First-principles data

We ran Boltzmann transport with scattering in proportion to the density of states (r2SCAN's bands fitted to HSE06's, with spin-orbit coupling) on MgSb2Te4 (space group R-3m) (temperature: 900, bands: hse06, doping: 20) and found that its Seebeck coefficient α with DOS-proportional scattering at an n-type carrier density of 10²⁰ cm⁻³ and 900 K is -37 μV/K and its Seebeck coefficient at 900 K and a hole concentration of 10²⁰ cm⁻³ (scattering rate proportional to the DOS) is 16 μV/K.